First-principles data

PBEsol gives the Sn_As defect in SrZrAs2O8 in #12 (1/6 substitution) a total magnetic moment per cell of 1 Bohr magnetons and a largest local spin magnetic moment μ_spin of 0.566 Bohr magnetons.
LDA predicts that the V_In⁰ defect in BiInF6 in #148 (periodic cell with 32 atoms) has a total magnetic moment per cell of 3 Bohr magnetons and a largest local spin magnetic moment μ_spin of 0.275 Bohr magnetons.
SOGGA predicts that the V_Mo⁰ defect (next to 5 S and 1 Te) in a sheet of Mo4S5Se2Te (periodic cell with 36 atoms) (remark: doubtful: the moment doesn't fit the electron count, so bands are partly filled on this k-mesh) has a total magnetic moment per cell of 1.477 Bohr magnetons and a largest local spin magnetic moment μ_spin of 0.208 Bohr magnetons.
r2SCAN gives the Ge_As defect in CsKAs2P in #69 (1/12 substitution) a total magnetic moment per cell of 1 Bohr magnetons and a largest local spin magnetic moment μ_spin of 0.147 Bohr magnetons.